Within r²SCAN+rVV10, HfI4 adsorbed on a full inhibitor layer of aniline (bound by aniline → C6H6N* + ½ H2; 2.0 per nm²) on clean W(110) surface (slab cell with a surface area of 1.48 nm²) (remark: the inhibitors move aside, over an unknown barrier) is found to have a closest Hf···W contact, Hf of the molecule to W of the surface of 3.01 Å, a closest I···W contact, I of the molecule to W of the surface of 2.75 Å, a shortest distance from the molecule's Hf to an inhibitor's N of 2.16 Å, a Hf height of the precursor above the pristine layer's top heavy atom of 0.2 Å and a net Bader charge of the adsorbed molecule of -0.26 e.